Calculated properties

| crystal | space group | method | remark | formation energy from the elements [eV/atom] | measured |
|---|---|---|---|---|---|
| V3C | Pnma | LDA | doubtful: it includes the strain energy of another functional's geometry | -0.4 | - |
| CuLa3 | Imm2 | PBEsol | - | 0.0 | - |
| In2Ni2Eu | C2/m | r2SCAN | - | -0.3 | - |
| Sc2La4O | I4/mmm | MACE-MPA-0 (machine-learned potential) | - | -0.6 | - |
| Zr4TaC3N2 | R-3m | vdW-DF-C09 | doubtful: it includes the strain energy of another functional's geometry | -1.5 | - |
| Ta4SiC2P | P-6m2 | RPA@r2SCAN | - | -0.7 | - |
| Pb3STe2 | Immm | AM05 | doubtful: it includes the strain energy of another functional's geometry | -0.4 | - |
| Al3Fe2Si | Fd-3m | LDA | doubtful: it includes the strain energy of another functional's geometry | -0.5 | - |
| MoWMg2 | P4mm | PBEsol | - | 0.3 | - |
| CaBa3Te4 | P4/mmm | HSE06 | - | -2.0 | - |
| TaMoCo6 | I4mm | GAM | - | 0.2 | - |
| SnIn3Ag12 | P4/mmm | SevenNet-l3i5 (machine-learned potential) | - | 0.0 | - |
| TiNbCSi | R3m | PBEsol | - | -0.7 | - |
| ferroelectric orthorhombic hafnium oxide | - | PBEsol | - | -3.5 | HfO2 (phase not stated): formation enthalpy = -271 kcal/mol (298 K) |
| SnZnSe2 | P63mc | LDA | doubtful: it includes the strain energy of another functional's geometry | -0.4 | - |
| HfCuZn | P-62m | r2SCAN | - | -0.3 | - |
| Au2Pd3Sr | P6/mmm | PBEsol | - | -0.5 | - |
| CoC4N2H4Br2 | Cmmm | rVV10 | - | -0.2 | - |
| AuScBa2Se6 | Fm-3m | PBEsol | - | -1.0 | - |
| CaLa2Ag6 | P6/mmm | r2SCAN+SOC | doubtful: it includes the strain energy of another functional's geometry | -0.3 | - |
| Pt2PdFe4Mn | Pmmm | MACE-MPA-0 (machine-learned potential) | - | -0.1 | - |
| Al5GaInP7 | R3m | HSE06 | - | -0.6 | - |
| LaSb (lanthanum antimonide) | P4/mmm | HSE06 | doubtful: it includes the strain energy of another functional's geometry | -1.2 | LaSb (NaCl type, Fm-3m): formation enthalpy = -70.8 kcal/mol, or -1.54 eV/atom |
| CaSrN4 | C2 | r2SCAN | - | -0.6 | - |